According to HSE06, monoclinic Sr2Mg(AsO4)2 (P2_1/c, no. 14) has a calculated band gap of 5.58 eV.
At the derived from HSE06, and from the study of a defect (r2SCAN, against HSE06's band edges, with one trapped carrier's self-interaction removed) level, the Zr_{Nb} defect in triclinic CaNbO4 (P-1, no. 2) shows a distance of the dopant's acceptor level from the nearer band edge of 1.48 eV.
According to r²SCAN, a monoclinic Y3NiPt(001) slab (P2_1/m, no. 11) (no spin) has a surface energy of 1.06 J/m².
At the LDA level, D022 TaPd3 (I4/mmm, no. 139) shows a calculated band gap of 0.00 eV.
At the r²SCAN level, tetragonal Li3PdCu3 (I4mm, no. 107) shows a magnetic moment of 0.00 μB per atom.
At the r²SCAN level, a rhombohedral SrCu4As2(10-14) slab (R-3m, no. 166) shows a work function of 3.75 eV.
At the rev-vdW-DF2 level, hexagonal TmHI2 (P6_3/mmc, no. 194) (remark: 4f moments left out) shows a magnetic moment of 0.00 μB per atom.
According to r²SCAN, monoclinic SnSi31O64 (C2, no. 5) has a volume of 14.5 Å³ per atom.
According to r2SCAN+rVV10, monoclinic Sb3O4F (P2/c, no. 13) has a magnetic moment of 0.00 μB per atom.
At the r2SCAN+rVV10 level, rhombohedral manganese bismuth telluride (R-3m, no. 166) shows a barrier to sliding of 2.33 meV/Å².
At the r²SCAN level, a dilute Ga solute in FeIr2 (Immm) shows a heat of solution of Ga of -0.73 eV, a heat of solution of Ga at saturation of 0.25 eV and a change of volume by one atom of Ga of 0.1 Å³.
According to r²SCAN, orthorhombic ZrCoP (Pnma, no. 62) has an elongation of the equilibrium shape of 1.03, a flatness of the equilibrium shape of 1.07, a share of the equilibrium shape on its main form of face of 30.9 %, a mean surface energy of the equilibrium shape of 2.07 J/m², a formation energy of a 5 nm particle of -0.914 eV per atom and a sphericity of the equilibrium shape of 0.94.
According to r2SCAN+rVV10, monoclinic Th2OsSi2 (C2/m, no. 12) has a surface energy of the lowest termination of the easiest face of 1.28 J/m².
At the r2SCAN+rVV10 level, RhSbTe (P213) shows a volume of 22.1 Å³ per atom.
According to r²SCAN, tetragonal Sc2Mg2Ni (I4/mmm, no. 139) has a density of 3.26 g/cm³, an energy above competing phases of -2 meV/atom, a cohesive energy of 3.45 eV/atom and a states at Fermi level of 0.46 per eV per atom.
At the r²SCAN level, CaCo2Si2 (I4/mmm) shows a volume of 14.7 Å³ per atom.